First-principles data

[HSE] Sr2MgSe3 (P-3m1): calculated smallest direct gap = 3.231 eV
[HISS+SOC] CdPb2Zn2Se5 (R3m), on the lattice of CdHg2Zn2Se5: calculated smallest direct gap = 1.608 eV
[PBEsol+D3(BJ)] rhombohedral double perovskite Ba2BiSbO6, (0001) plane strained biaxially by +1%: calculated smallest direct gap = 2.329 eV
[DD-r²SCANH] Cs2MgPbTe4 (I-42m): calculated smallest direct gap = 1.692 eV
[HSE] AlPO4 (Cmcm): calculated smallest direct gap = 7.353 eV
[HSE] Ga2AlP2As (Imm2), (010) plane strained biaxially by +2%: calculated smallest direct gap = 2.267 eV
[DD-r²SCANH] Cd2HgZnSe4 (P-4m2): calculated smallest direct gap = 1.331 eV
[HSE] Y3Tl3ZrTe8 (R-3m): calculated smallest direct gap = 0.723 eV